First-principles data

As1 Sc8 Se7 in Fm-3m
functional: r2SCAN with the coupling to phonons
electronic specific heat coefficient γ calculated with r2SCAN: 30.83 mJ/(mol K²)

Nb1 Ru2 Y2 in C2/c
functional: r2SCAN with the coupling to phonons
electronic specific heat coefficient γ calculated with r2SCAN: 14.79 mJ/(mol K²)

Pd2 Sn1 Sr1 in R-3m
functional: r2SCAN with the coupling to phonons
electronic specific heat coefficient γ calculated with r2SCAN: 6.22 mJ/(mol K²)

O2 Zr5 in C2/c
functional: r2SCAN with the coupling to phonons
electronic specific heat coefficient γ calculated with r2SCAN: 7.18 mJ/(mol K²)